Calculated properties

At the transition-state theory on optB88-vdW//r2SCAN+rVV10 (no better than guessing on published processes) level, the initial uptake of tetrakis(dimethylamido)hafnium after the inhibitor 2,2,6,6-tetramethyl-3,5-heptanedione (enol) (100 Pa; a layer with a one-molecule gap in each cell wherever it stays) on adsorbate-free W(110) against non-crystalline Si₃N₄ with 4.3 NH₂ and 4.3 NH per square nanometre (p_precursor = 10 Pa) (remark: r2SCAN+rVV10 missed its lab check on sticking probabilities; first steps on ideal surfaces, not a film's selectivity; one patch of a glass that a learned potential made; the slab has a lower form; this approach missed its lab check on selectivity; uptake on W(110) may be too high) shows an orders of magnitude by which uptake on W(110) is faster than on Si₃N₄ at 150 °C of 10.3, an orders of magnitude by which uptake on W(110) is faster than on Si₃N₄ at 250 °C of 10.6 and an orders of magnitude by which uptake on W(110) is faster than on Si₃N₄ at 350 °C of 10.8.
At the transition-state theory on optB88-vdW//r2SCAN+rVV10 (no better than guessing on published processes) level, the initial uptake of MoCl5 after the inhibitor pyrrole (100 Pa; a layer with a one-molecule gap in each cell wherever it stays) on uncovered TiN(100) compared with amorphous SiO₂ having an OH density of 4.1 nm⁻² (p_precursor = 10 Pa) (remark: r2SCAN+rVV10 missed its lab check on sticking probabilities; first steps on ideal surfaces, not a film's selectivity; one patch of a glass that a learned potential made; the slab has a lower form; this approach missed its lab check on selectivity; uptake on SiO2 is rough; uptake on TiN(100) may be too high) shows a lg of the uptake rate on TiN(100) relative to that on SiO₂, at 250 °C of 0.0 and a lg of the uptake rate on TiN(100) relative to that on SiO₂, at 400 °C of 0.4.
At the r2SCAN+rVV10 level, the etch step *PtF4 + *F → PtF5(g) (the Pt is an adatom, and takes F from the terrace) on Pt(111) with 8.4 F per nm² on its terrace (1.07 nm² cell) (remark: not checked against measurements; a higher saddle may lie on the way; its electronic state is in doubt; the open-shell product is less sure) shows a highest overall barrier between any state and a later state, with the desorption step counted of 3.46 eV.
According to r2SCAN-D4//ωB97X-D3(BJ), electron-induced heterolytic cleavage of gas-phase MgI into the Mg cation and the I anion (remark: not checked against measurements) has a thermochemical onset at 0 K of 6.60 eV.
According to PBE0-D3(BJ)//ωB97X-D3(BJ), OsOF₂ → OsF₂ + O (gas phase) (remark: not checked against measurements) has a bond strength (BDE, 0 K) of 5.39 eV.
At the r2SCAN+rVV10 with PBEsol's Born charges and ε∞ level, SrTiO₃ in the perovskite structure with 1 La and 1 Al substituting for Sr and Ti, respectively, per 4 f.u. (most stable configuration considered, (110) epilayer with +2% biaxial strain, P1 symmetry, pseudocubic axes ordered so that a ≤ b, one domain, fixed cell, 0 K) (remark: this method missed its lab check; functionals disagree on how polar it is; for one orientation of the dopants; the cell is polar, so this may be a frozen ferroelectric's response; omits the quantum motion that keeps real SrTiO3 non-polar) shows a smallest principal static dielectric constant εs,min of 98.0, a second-largest principal static dielectric constant of 130 and a max. principal static k-value of 196.
According to CCSD(T)//ωB97X-D3(BJ), gaseous SOBr (name: bromooxosulfur) (remark: not checked against measurements; a ground state's spin is unsure) has an adiabatic electron affinity of 2.07 eV and an E(neutral) − E(anion) at the anion's equilibrium geometry of 3.82 eV.
According to TASK on r2SCAN geometries, GaAs (F-43m) with Se on 3.7% of the As sites (8.1×10²⁰ cm⁻³) (periodic array of neutral dopants, at the undoped r2SCAN lattice, no spin-orbit coupling) (remark: not checked against measurements) has a ΔE of the lowest split CBM level (doped minus undoped) of -0.155 eV, a spectral weight (split conduction band edge, lowest level) of 85 %, a doping-induced energy shift of the second level from the bottom of the split CB edge manifold of 0.266 eV and an unfolded spectral weight of the second-lowest component of the split conduction band minimum of 14 %.
At the LAK on r2SCAN geometries level, an In atom (bonded to 5 O; to 6 O without the defect; 2.55 Å from the defect) at interstitial H (charge -1; as a hydroxyl; nearest metals Ga at 2.4 Å, In at 2.6 Å, In at 2.6 Å, In at 2.6 Å and In at 2.9 Å) in amorphous 2:2:1 indium-gallium-zinc oxide (remark: such values missed their lab check, which had only other elements; a learned potential made the glass; it may ionize in a larger cell; metals trap two of the electrons, and in HSE06 such forms are almost never as stable as charge +1) shows a ¹¹⁵In C_Q of 139 MHz.
According to ωB97X-D3(BJ), gaseous CClBr2I⁻ (doublet, anion of: dibromochloroiodomethane) has an angle between the C–Cl and C–I bonds of 108 °.
According to r2SCAN-D4//ωB97X-D3(BJ), O⁺ fragment ion production via e⁻ + MoO₂H₂ → Mo(O)H₂ + O⁺ + 2e⁻ in the gas phase (remark: not checked against measurements) has a thermochemical onset at 0 K of 20.45 eV.
At the DD-PBE0 on HSE06 geometries level, interstitial O in β-Si3N4 in P63/m (charge +1, spin 1/2, about C1 symmetry, nucleus: Si with 1 O at 1.66 Å and 3 N at 1.68 to 1.70 Å, 2.73 Å from the atom with the most spin) shows a spin density integrated over the atom's Voronoi cell of 0.014 electrons.